DFT results

With r2SCAN+rVV10, we obtain for orthorhombic Ni2Si(001) with a hexagonal WN(0001) overlayer a work of separation of 5.56 J/m², a shortest distance across of 2.43 Å and a contact potential of 0.75 eV.
With r2SCAN+rVV10, we obtain for cubic GeTe(100) with a tetragonal AlInAs2(001) [zincblende (100)] overlayer a work of separation of 0.78 J/m², a shortest distance across of 2.77 Å and an interface dipole of -0.33 eV.
Calculations on cubic CoSi2(111) with a cubic Rh2P(111) overlayer with r2SCAN+rVV10 yield a work of separation of 3.27 J/m², a shortest distance across of 2.54 Å and a contact potential of -0.58 eV.
Calculations on cubic BaNbO3(111) with a cubic VH2(111) overlayer with r2SCAN+rVV10 yield a work of separation of 2.83 J/m², a shortest distance across of 2.08 Å and a contact potential of 0.47 eV.
With r2SCAN+rVV10, we obtain for CoAl(110) in contact with molybdenum disilicide-type WSi2(101) a work of separation of 4.05 J/m², a work of adhesion (at most twice the metal's surface energy) of 4.05 J/m², a contact angle of 59 degrees and a spacing of 1.79 Å.
With r2SCAN+rVV10, we obtain for hexagonal WS2(0001) with a tetragonal ZnSnAs2(110) overlayer a work of separation of 0.25 J/m², a shortest distance across of 3.21 Å and an interface dipole of -0.03 eV.
With r2SCAN+rVV10, we obtain for Co(0001) on HfO2(111) (baddeleyite structure) (remark: this method failed a lab check: a work of adhesion's change between two substrates) a work of separation of 1.30 J/m², a work of adhesion (at most twice the metal's surface energy) of 1.30 J/m² and a contact angle of 119 degrees.
With r2SCAN+rVV10, we obtain for hexagonal MoTe2(0001) with a tetragonal NbP(101) overlayer (remark: this method failed a lab check: work of separation) a work of separation of 0.63 J/m².
With r2SCAN+rVV10, we obtain for Be(0001) in contact with Ti-terminated aluminium diboride-type TiB2(0001) a work of separation of 4.56 J/m², a work of adhesion (at most twice the metal's surface energy) of 3.99 J/m², a contact angle of 0 degrees and a spacing of 2.07 Å.
Calculations on hexagonal Dy(0001) with a trigonal SiTe2(0001) overlayer with r2SCAN+rVV10 yield a work of separation of 2.57 J/m², a shortest distance across of 2.85 Å and a contact potential of 1.63 eV.
Calculations on hexagonal BeO(10-10) with an orthorhombic GeS(100) overlayer with r2SCAN+rVV10 yield a work of separation of 0.46 J/m², a shortest distance across of 2.80 Å and an interface dipole of 0.53 eV.
With r2SCAN+rVV10, we obtain for rhombohedral BaTiF6(10-10) with an orthorhombic Ba2ZnBi2(010) overlayer a work of separation of 0.41 J/m², a shortest distance across of 2.59 Å and an interface dipole of -1.39 eV.
With r2SCAN+rVV10, we obtain for Au(001) in contact with Hf-terminated aluminium diboride-type HfB2(0001) a work of separation of 4.47 J/m², a work of adhesion (at most twice the metal's surface energy) of 2.79 J/m², a contact angle of 0 degrees and a spacing of 2.29 Å.
Calculations on P63/mmc Zr(10-11) on Fm-3m YSb(100) with r2SCAN+rVV10 yield a work of separation of 2.27 J/m², a shortest distance across of 3.00 Å and a contact potential of -0.25 eV.
With r2SCAN+rVV10, we obtain for tetragonal InGaP2(100) [zincblende (110)] with an orthorhombic GdScO3(001) overlayer a work of separation of 1.52 J/m², a shortest distance across of 1.92 Å and an interface dipole of -1.45 eV.
With r2SCAN+rVV10, we obtain for monoclinic SrNb2O6(101) with a hexagonal CdS(10-10) overlayer a work of separation of 0.62 J/m², a shortest distance across of 2.26 Å and an interface dipole of 0.11 eV.
With r2SCAN+rVV10, we obtain for tetragonal Nb5Ge3(211) with a trigonal SiTe2(10-10) overlayer a work of separation of 2.62 J/m², a shortest distance across of 2.61 Å and a contact potential of 0.33 eV.
Calculations on cubic Sc2O3(100) with a rhombohedral ScAlCO(01-12) overlayer with r2SCAN+rVV10 yield a work of separation of 1.92 J/m², a shortest distance across of 1.80 Å and an interface dipole of 1.21 eV.
With r2SCAN+rVV10, we obtain for cubic ThN(100) with a cubic CoS2(100) overlayer a work of separation of 2.40 J/m², a shortest distance across of 2.76 Å and a contact potential of 2.81 eV.
Calculations on monoclinic Pd7Se2(001) with a monoclinic ZrTe3(001) overlayer with r2SCAN+rVV10 yield a work of separation of 1.17 J/m², a shortest distance across of 2.62 Å and a contact potential of 0.02 eV.
With r2SCAN+rVV10, we obtain for hexagonal YbSi2(11-20) with a tetragonal Ni2B(110) overlayer a work of separation of 3.99 J/m² and a shortest distance across of 2.12 Å.
With r2SCAN+rVV10, we obtain for Pm-3m NdCd(100) on Fm-3m TiC(100) a work of separation of 2.18 J/m², a shortest distance across of 2.51 Å and a contact potential of -1.75 eV.
With r2SCAN+rVV10, we obtain for R-3m GeSb2Te4(0001) on Pnnm In4Se3(100) a work of separation of 0.45 J/m², a shortest distance across of 2.88 Å and an interface dipole of -0.07 eV.
Calculations on orthorhombic Mo2C(101) with a cubic NiAl(111) overlayer with r2SCAN+rVV10 yield a work of separation of 4.50 J/m², a shortest distance across of 1.95 Å and a contact potential of 0.37 eV.
Calculations on Au(001) in contact with Sr-terminated cubic perovskite-type SrVO3(001) with r2SCAN+rVV10 yield a work of separation of 1.32 J/m², a work of adhesion (at most twice the metal's surface energy) of 1.32 J/m², a contact angle of 93 degrees and a spacing of 2.98 Å.
Calculations on cubic Bi4Ge3O12(110) with a tetragonal CaGeN2(100) overlayer with r2SCAN+rVV10 yield a work of separation of 2.34 J/m², a shortest distance across of 1.80 Å and an interface dipole of -0.40 eV.
With r2SCAN+rVV10, we obtain for cubic AcH2(111) with a rhombohedral PdCoO2(01-15) overlayer a work of separation of 3.17 J/m², a shortest distance across of 1.58 Å and a contact potential of 3.42 eV.
Calculations on Ni(111) on GaN(10−10) (wurtzite structure) with r2SCAN+rVV10 (remark: this method failed its lab check) yield a work of separation of 2.42 J/m², a work of adhesion (at most twice the metal's surface energy) of 2.42 J/m² and a contact angle of 91 degrees.
Calculations on hexagonal Zr2N2S(0001) with an orthorhombic NiSi(111) overlayer with r2SCAN+rVV10 (remark: this method failed a lab check: work of separation) yield a work of separation of 2.01 J/m².
With r2SCAN+rVV10, we obtain for P21/m HfS3(001) on I-42m Cu2ZnSiTe4(001) a work of separation of 0.34 J/m², a shortest distance across of 2.28 Å and an interface dipole of 0.24 eV.
With r2SCAN+rVV10, we obtain for rhombohedral RbDyO2(0001) with an orthorhombic InGaN2(100) [wurtzite (11-20)] overlayer a work of separation of 0.37 J/m², a shortest distance across of 3.07 Å and an interface dipole of 1.91 eV.
With r2SCAN+rVV10, we obtain for orthorhombic K2PtS2(011) with a rhombohedral LiPb(11-20) overlayer (remark: this method failed a lab check: work of separation) a work of separation of 0.48 J/m².